When a cadmium-for-tantalum substitution in Aurivillius-phase SrBi$_{2}$Ta$_{2}$O$_{9}$ [Cmc2$_{1}$, no. 36] is calculated with HSE06 hybrid DFT (remark: this charge state isn't settled), the minimum Cd–O interatomic distance in charge state 0 is 2.14 Å, the Cd dopant offset from the lattice site at q = 0 is 0.08 Å, the minimum Cd–O interatomic distance in charge state -3 is 2.14 Å and the Cd dopant offset from the lattice site at q = -3 is 0.15 Å.